Simulation summary

ordered Mg<sub>2</sub>Ge<sub>0.5</sub>Si<sub>0.5</sub> [R-3m], temperature: 300, bands: hse06, carriers: electrons, doping: 19
functional: strained cells' levels (r²SCAN, without spin-orbit coupling)
electron deformation potential: 3.2 eV

Cu<sub>4</sub>HfSe<sub>4</sub> [P-43m], temperature: 600, bands: hse06, carriers: electrons, doping: 19
functional: strained cells' levels (r²SCAN, without spin-orbit coupling)
electron deformation potential: 4.6 eV

Mg2ZnO3 [P-3m1]
functional: strained cells' levels (r²SCAN, without spin-orbit coupling)
electron deformation potential: 7.0 eV

BiRuTe [P2<sub>1</sub>/c]
functional: strained cells' levels (r²SCAN, without spin-orbit coupling)
electron deformation potential: 2.4 eV

Cs<sub>3</sub>Bi<sub>7</sub>Se<sub>12</sub> [Cm]
functional: strained cells' levels (r²SCAN, without spin-orbit coupling)
electron deformation potential: 2.9 eV

Cu<sub>2</sub>CdSiTe<sub>2</sub>S<sub>2</sub> [C2]
functional: strained cells' levels (r²SCAN, without spin-orbit coupling)
electron deformation potential: 5.9 eV

AgGa<sub>2</sub>AsSe<sub>2</sub> [I-4m2]
functional: strained cells' levels (r²SCAN, without spin-orbit coupling)
electron deformation potential: 5.7 eV

stannite Cu<sub>2</sub>ZnSiTe<sub>4</sub>
functional: strained cells' levels (r²SCAN, without spin-orbit coupling)
electron deformation potential: 4.1 eV

Cd3BeTe4 [P-43m]
functional: strained cells' levels (r²SCAN, without spin-orbit coupling)
electron deformation potential: 5.7 eV

AgZnInTe3 [C2221], temperature: 600, bands: hse06, carriers: electrons, doping: 19
functional: strained cells' levels (r²SCAN, without spin-orbit coupling)
electron deformation potential: 5.8 eV

SrBiO<sub>3</sub> [R3]
functional: strained cells' levels (r²SCAN, without spin-orbit coupling)
electron deformation potential: 4.0 eV

HgCd2Te3 [Cc]
functional: strained cells' levels (r²SCAN, without spin-orbit coupling)
electron deformation potential: 5.4 eV

Al2Te2Se [Cc], temperature: 600, bands: hse06, carriers: electrons, doping: 19
functional: strained cells' levels (r²SCAN, without spin-orbit coupling)
electron deformation potential: 1.7 eV

Cd2Si2AsP3 [C2]
functional: strained cells' levels (r²SCAN, without spin-orbit coupling)
electron deformation potential: 1.6 eV

ZnPtO<sub>3</sub> [R-3]
functional: strained cells' levels (r²SCAN, without spin-orbit coupling)
electron deformation potential: 4.7 eV

La<sub>3</sub>Cu<sub>3</sub>Bi<sub>4</sub> [I-43d]
functional: strained cells' levels (r²SCAN, without spin-orbit coupling)
electron deformation potential: 1.0 eV

K3Cd2SbO6 [C2/m], temperature: 300, bands: hse06, carriers: electrons, doping: 19
functional: strained cells' levels (r²SCAN, without spin-orbit coupling)
electron deformation potential: 4.5 eV

MgZn<sub>2</sub>S<sub>3</sub> [Cmc2<sub>1</sub>]
functional: strained cells' levels (r²SCAN, without spin-orbit coupling)
electron deformation potential: 5.7 eV

CuGaTeS [Cc], temperature: 600, bands: hse06, carriers: electrons, doping: 19
functional: strained cells' levels (r²SCAN, without spin-orbit coupling)
electron deformation potential: 7.2 eV

MgCdZn2Te4 [I-42m]
functional: strained cells' levels (r²SCAN, without spin-orbit coupling)
electron deformation potential: 5.3 eV

ordered Ge<sub>0.125</sub>Si<sub>0.875</sub> [P-43m]
functional: strained cells' levels (r²SCAN, without spin-orbit coupling)
electron deformation potential: 2.9 eV

Hf<sub>2</sub>ZrN<sub>4</sub> [C2/m], temperature: 600, bands: hse06, carriers: electrons, doping: 19
functional: strained cells' levels (r²SCAN, without spin-orbit coupling)
electron deformation potential: 5.6 eV

rhombohedral V2CuLiO6 [R3, No. 146], temperature: 300, bands: hse06, carriers: electrons, doping: 19
functional: strained cells' levels (r²SCAN, without spin-orbit coupling)
electron deformation potential: 0.9 eV

AgMgInSe3 [Cm]
functional: strained cells' levels (r²SCAN, without spin-orbit coupling)
electron deformation potential: 3.5 eV

YScSe3 [Pnma], temperature: 600, bands: hse06, carriers: electrons, doping: 19
functional: strained cells' levels (r²SCAN, without spin-orbit coupling)
electron deformation potential: 1.4 eV

Y<sub>6</sub>TeO<sub>12</sub> [R-3]
functional: strained cells' levels (r²SCAN, without spin-orbit coupling)
electron deformation potential: 3.0 eV

ordered Mg<sub>0.75</sub>Zn<sub>0.25</sub>Te [P-43m]
functional: strained cells' levels (r²SCAN, without spin-orbit coupling)
electron deformation potential: 2.4 eV

MgCd<sub>2</sub>S<sub>3</sub> [Imm2]
functional: strained cells' levels (r²SCAN, without spin-orbit coupling)
electron deformation potential: 3.4 eV

Cu<sub>2</sub>ZnGeTe<sub>2</sub>S<sub>2</sub> [Pmn2<sub>1</sub>]
functional: strained cells' levels (r²SCAN, without spin-orbit coupling)
electron deformation potential: 3.6 eV

AgInSnSe<sub>4</sub> [I-4]
functional: strained cells' levels (r²SCAN, without spin-orbit coupling)
electron deformation potential: 1.9 eV

AgZn2GaSe4 [I-42m]
functional: strained cells' levels (r²SCAN, without spin-orbit coupling)
electron deformation potential: 6.0 eV

rucklidgeite (PbBi2Te4) [R-3m]
functional: strained cells' levels (r²SCAN, without spin-orbit coupling)
electron deformation potential: 3.7 eV